First-principles data

| crystal | symmetry | case | experimental value | theory | remark | valence band maximum below the vacuum level [eV] |
|---|---|---|---|---|---|---|
| Al4GeO8 | C2/m | (001) surface, 7.6 Å film | - | PBE0@PBE | - | 8.34 |
| SnGeO4 | Cmmm | (100) facet, t_film = 9.7 Å | - | PBE+D3 | - | 7.73 |
| BaSbBr | Fdd2 | (010) facet, t_film = 7.7 Å | - | PBEsol | - | 3.24 |
| BeZnO2 | P3m1 | (11-20) facet, t_film = 5.9 Å | - | HSE06@PBE | - | 7.61 |
| InGaSb2 | P3m1 | (11-20) facet, t_film = 8.9 Å | - | HSE06 | - | 5.11 |
| ZnCl2 | R-3m | 2D slab, 1 ML | - | HSE06@PBE | - | 8.89 |
| InGaAlP3 | P3m1 | (11-20) facet, t_film = 7.9 Å | - | PBEsol | - | 5.46 |
| anti-CdCl2-type Cs2O | R-3m | (11-20) surface, 6.2 Å film | - | LDA | - | 2.69 |
| MgSe | - | slab model of the (11-20) surface, thickness ≈ 8 Å | - | r2SCAN | - | 6.59 |
| In2GaAlN4 | P3m1 | (11-20) surface, 5.1 Å film | - | r2SCAN+D3(BJ) | - | 5.36 |
| Ge4Se3Te | - | 2D slab | - | HSE06 | doubtful: the k-mesh, or the interpolation on it, may be too coarse | 4.46 |
| Sn2ZrPtS4Se4 | - | neutral Sn on the Se site (next to 1 Pt and 2 Sn) in a sheet, supercell of 36 atoms | - | HSE06 | doubtful | 6.11 |
| C | Fd-3m | (111) surface, 16.5 Å film, hydrogen-capped | - | PBEsol | - | 3.25 |
| low cristobalite (SiO2) | - | (001) facet, t_film = 6.9 Å | SiO2 (amorphous): ionisation energy 9.4 eV | PBE | - | 7.95 |
| tetradymite-type Bi2Se2Te | - | 2D slab, 1 ML | - | LDA | - | 5.89 |
| Ga4AlP5 | Imm2 | (010) facet, t_film = 9.7 Å | - | PBE | - | 5.45 |
| corundum-type In2O3 | R-3c | (0001) facet, t_film = 9.6 Å | In2O3 (Ia-3): ionisation energy 8.15 eV | LDA | - | 6.72 |
| Bi3SbSeTe5 | Cm | 2D slab, 3-layer stack | - | PBE+D3(BJ) | doubtful | 4.65 |
| double perovskite Sr2MgWO6 | I4/m | (100) facet, t_film = 8.3 Å | - | LDA | - | 5.36 |
| Sb4Se3Te3 | P-1 | 2D slab, 1 ML | - | PBE+D3(BJ) | - | 4.95 |
| Mg4CdO5 | Immm | (010) facet, t_film = 4.4 Å | - | PBE+D3 | - | 5.00 |
| SnSSe | I4_1md | (110) facet, t_film = 5.3 Å | - | r2SCAN | - | 5.70 |
| InGaPAs | R3m | (11-20) surface, 8.1 Å film | - | r2SCAN | - | 5.35 |
| InGaAlN3 | P3m1 | (11-20) facet, t_film = 9.9 Å | - | PBE0@PBE | - | 6.50 |